DFT results

| compound | case | method | remark | result |
|---|---|---|---|---|
| vacuum-separated ZrO2 (001) slab containing 8 cation planes and constructed from the non-centrosymmetric orthorhombic structure (space group Pca2_1) | uncapped clean surfaces, c-axis polar, sides named for the polarization inherited from the bulk on cutting | r2SCAN+rVV10 | not checked against measurements; the film left that phase as it relaxed, and what it became depends on the search | mean Bader charge of the cations in cation layer 1 from the face the polarization points toward 2.60 e; mean Bader charge of the cations in cation layer 2 from the face the polarization points toward 2.67 e; mean Bader charge of the cations in cation layer 3 from the face the polarization points toward 2.67 e; mean Bader charge of the cations in cation layer 4 from the face the polarization points toward 2.68 e; mean Bader charge of the cations in cation layer 5 from the face the polarization points toward 2.67 e; mean Bader charge of the cations in cation layer 6 from the face the polarization points toward 2.67 e |
| a free-standing (112) film of 8 cation layers cut from tetragonal (P42/nmc) HfO2 | indexed on a 3.6 × 3.6 × 5.2 Å cell, with 1 × (O replaced by 2 Cl) on each face per 36 Å² cell | r2SCAN+rVV10 | not checked against measurements; it may have no barrier to the lower form; only metastable | cation Bader charge averaged over cation layer 1 on both sides (layer 1 = outermost) 2.58 e; cation Bader charge averaged over cation layer 2 on both sides (layer 1 = outermost) 2.64 e; cation Bader charge averaged over cation layer 3 on both sides (layer 1 = outermost) 2.68 e; cation Bader charge averaged over cation layer 4 on both sides (layer 1 = outermost) 2.67 e |